DFT results

When Sn3N4 (γ, spinel, Fd-3m) is measured, the shear modulus is 64 GPa (nanoindentation). PBE predicts that β-Sn₃N₄ [P6₃/m] (remark: doubtful) has a shear modulus (Hill average) of 34.44 GPa, a Young's modulus (Hill average) of 93.35 GPa, an elastic constant C11 of 142.3 GPa, an elastic constant C12 of 97.08 GPa, an elastic constant C13 of 63.96 GPa and an elastic constant C33 of 241.3 GPa.

PET-OMat-S (machine-learned potential) predicts that fluorite-type PtSn2 [Fm-3m] has a shear modulus (Hill average) of 4.79 GPa, a Young's modulus (Hill average) of 14.12 GPa, an elastic constant C11 of 115.7 GPa, an elastic constant C12 of 80.66 GPa, an elastic constant C44 of 1.17 GPa and a Poisson's ratio (Hill average) of 0.474.

PET-OMat-S+D3(BJ) (machine-learned potential) gives Mg1 Se2 Zn1 [R3̄m] (remark: doubtful: the cell is unstable against strain in DFT) a shear modulus (Hill average) of 34.23 GPa, a Young's modulus (Hill average) of 89.60 GPa, a Poisson's ratio (Hill average) of 0.309, a longitudinal speed of sound in a polycrystal of 4.825 km/s, a transverse speed of sound in a polycrystal of 2.537 km/s and an elastic Debye temperature of 314.7 K.

SevenNet-l3i5 (machine-learned potential) predicts that In2GaAlN4 [P3m1] has a shear modulus (Hill average) of 66.68 GPa, a Young's modulus (Hill average) of 173.4 GPa, an elastic constant C11 of 238.3 GPa, an elastic constant C12 of 108.5 GPa, an elastic constant C13 of 82.89 GPa and an elastic constant C33 of 279.5 GPa.

PBEsol predicts that Al2 P1 Sb1 [P4̄m2] has a shear modulus (Hill average) of 36.00 GPa, a Young's modulus (Hill average) of 91.70 GPa, an elastic constant C11 of 123.9 GPa, an elastic constant C12 of 28.89 GPa and an elastic constant C13 of 50.62 GPa.

PET-MAD-S 1.6 (machine-learned potential) predicts that InBeAs [P63/mmc] has a shear modulus (Hill average) of 16.24 GPa, a Young's modulus (Hill average) of 42.67 GPa, an elastic constant C11 of 120.7 GPa, an elastic constant C12 of 43.06 GPa, an elastic constant C13 of 18.87 GPa and an elastic constant C33 of 29.74 GPa.

SevenNet-l3i5 (machine-learned potential) predicts that S1 Se1 Zn2 [P4/mmm] has a shear modulus (Hill average) of 32.24 GPa, a Young's modulus (Hill average) of 85.20 GPa, an elastic constant C11 of 127.4 GPa, an elastic constant C12 of 45.54 GPa, an elastic constant C13 of 64.46 GPa and an elastic constant C33 of 111.2 GPa.

PET-OMat-S (machine-learned potential) gives HfVO4 [Cm] a shear modulus (Hill average) of 51.27 GPa, a Young's modulus (Hill average) of 136.7 GPa, a Poisson's ratio (Hill average) of 0.333, a longitudinal speed of sound in a polycrystal of 5.856 km/s, a transverse speed of sound in a polycrystal of 2.930 km/s and an elastic Debye temperature of 410.0 K.

When Sn (Fd-3m) is measured, the C11 is 69 GPa (cubic, single crystal), the C12 is 29 GPa (diamond) and the C44 is 36.2 GPa (semiconducting form). When Sn (I41/amd) is measured, the Young's modulus is 55 GPa (polycrystal, rolled) and the Poisson's ratio is 0.33 (293 K, annealed). When Sn (tetragonal, I41/amd) is measured, the shear modulus is 18.4 GPa. GFN1-xTB (tight binding) gives α-Sn [Fd-3m] a shear modulus (Hill average) of 17.86 GPa, a Young's modulus (Hill average) of 48.66 GPa, an elastic constant C11 of 74.51 GPa, an elastic constant C12 of 50.89 GPa, an elastic constant C44 of 23.57 GPa and a Poisson's ratio (Hill average) of 0.362.

PBE+D4 predicts that As2 Ga1 In1 [P3m1] (on the lattice of InGaSb2) (remark: doubtful) has a shear modulus (Hill average) of 22.72 GPa, a Young's modulus (Hill average) of 47.48 GPa, an elastic constant C11 of 48.69 GPa, an elastic constant C12 of 5.08 GPa, an elastic constant C13 of -2.15 GPa and an elastic constant C33 of 57.55 GPa.

Measurements on Si (Fd-3m) find a shear modulus of 64.5 GPa, a Vickers hardness of 11.7 GPa (175 g load) and a longitudinal speed of sound of 9.05 km/s. Measurements on Si (cubic, Fd-3m) find a Poisson's ratio of 0.28. Measurements on Si (diamond, Fd-3m) find a Young's modulus of 169 GPa (298 K, in the (111) plane). spline MEAM (force field) gives Si-XII (remark: doubtful: this method may have relaxed the cell to another structure than the given one) a shear modulus (Hill average) of 108.1 GPa, a Young's modulus (Hill average) of 277.3 GPa, an energy relative to the diamond structure of 75.50 meV/atom, a Poisson's ratio (Hill average) of 0.283, a Vickers hardness (empirical estimate) of 16.32 GPa and a longitudinal speed of sound in a polycrystal of 11.42 km/s.

SevenNet-0 (machine-learned potential) predicts that Ge4 Si7 Sn1 [Cm] has a shear modulus (Hill average) of 31.36 GPa, a Young's modulus (Hill average) of 81.71 GPa, a Poisson's ratio (Hill average) of 0.303, a Vickers hardness (empirical estimate) of 4.736 GPa, a longitudinal speed of sound in a polycrystal of 5.460 km/s and a transverse speed of sound in a polycrystal of 2.905 km/s.